Simulation summary

Q: What does rev-vdW-DF2 give for an atomic Cl adsorbate on the Si termination of NbSi2(10-12) after preadsorption of F to an areal density of 11.7 atoms/nm² (periodic surface cell of 1.53 square nanometres) (remark: the surface itself rearranges; the layer rearranges into a lower form than its reference; the layer has a lower arrangement that the search missed; may include a further rebuilding of the surface)?
A: The net QTAIM charge on the adsorbate is -0.66 e, the ΔΦ_ads is -0.06 eV and the harmonic ν_max of the adsorbate is 290 cm⁻¹.

Q: What does r2SCAN meta-GGA give for an O atom (bonded to 2 In and 2 Zn; 2.75 Å from the defect) at interstitial H (charge -1; as H on metal; nearest metals Zn at 1.6 Å, Zn at 1.9 Å, In at 2.2 Å, Zn at 3.0 Å and In at 3.4 Å) in amorphous In-Zn oxide (In:Zn = 1:2) (remark: such values missed their lab check; a learned potential made the glass; usually not the lowest form at this charge; the sign means little, as η is near 1)?
A: The ¹⁷O quadrupole coupling constant (C_Q) is -1.44 MHz and the EFG tensor asymmetry is 0.98.

Q: What does r²SCAN+rVV10 give for the reaction O-H* + WF6 → O-WF5* + HF (first ligand exchange) on hydroxylated rutile SnO2(110), with 4.7 terminal OH and 4.7 bridging OH per nm² (1.29 nm² cell) (remark: sensitive to the slab's thickness)?
A: The zero-point contribution to the activation energy from an intermediate is -0.03 eV, the zero-point energy correction to the transition-state energy relative to the separated reactants is 0.01 eV and the ZPE correction to the reaction energy, separated reactants → separated products is -0.09 eV.

Q: What does r²SCAN molecular dynamics give for the recoil ejection of Mo from the surface of (100) surface of molybdenum, initially bare, with 5.1 fluorine atoms added per square nanometer (surface-normal outward recoil, Mo with 9 Mo-Mo / 1 Mo-F bonds to the surface, 1.48 Å below the topmost atom, lateral cell 0.79 nm², 0 K) (remark: this method missed its lab check on differences between elements' cohesive energies; r2SCAN probably overstates the slab's magnetism; it probably has to squeeze past another atom; from the kinematics of one elastic head-on hit from behind, so not a sputtering threshold)?
A: The minimum He projectile energy E_min for the threshold recoil is 44.9 eV, the minimum Ne projectile energy E_min for the threshold recoil is 12.0 eV, the minimum Ar projectile energy E_min for the threshold recoil is 8.32 eV, the minimum Kr projectile energy E_min for the threshold recoil is 6.94 eV, the minimum Xe projectile energy E_min for the threshold recoil is 7.08 eV and the threshold incident electron energy E_th for knock-on ejection is 244 keV.